{"formula": "Mn2InCr3Se8", "sg": "R-3m", "xc": "r2SCAN shifted to the HSE06 gap", "index of refraction at 589 nm for light polarized perpendicular to the c-axis": 3.77, "refractive index nc at 589 nm": 3.76}
{"formula": "InPd2Pt3", "sg": "#70", "xc": "DFT (r2SCAN)", "calculated E_gap [eV]": 0.0}
{"formula": "BiSe2Sn4Te", "sg": "#10", "xc": "r2SCAN+rVV10", "occupation n_5p per Sn atom": 2.0, "occupation n_5s per Te atom": 1.8, "band center ε_5s − EF of occupied Te states [eV]": -11.47, "occupation n_5p per Te atom": 4.3, "band center ε_5p − EF of occupied Te states [eV]": -2.98, "occupation n_4p per Se atom": 4.4}
{"formula": "WN2", "sg": "Fd-3m", "xc": "DFT (r2SCAN)", "B0 [GPa]": 131}
{"formula": "In3RuSc4", "sg": "#123", "xc": "DFT (r2SCAN)", "ε2 at 3 eV excluding the intraband (Drude) term": 13, "ε2 at 5 eV excluding the intraband (Drude) term": 11}
{"formula": "I6KPu2", "sg": "#162", "xc": "r2SCAN+U", "unsigned quadrupole coupling constant (QCC) of I [MHz]": 217, "position of the highest-frequency peak in the iodine NQR spectrum [MHz]": 64.8}
{"formula": "IrNiPtRu", "sg": "#99", "xc": "DFT (r2SCAN)", "electronic DOS at the Fermi energy [per eV per atom]": 0.90}
{"formula": "PdRh3Te6", "sg": "#146", "xc": "DFT (r2SCAN)", "occupation n_5p per Te atom": 4.1, "band center ε_5p − EF of occupied Te states [eV]": -3.68}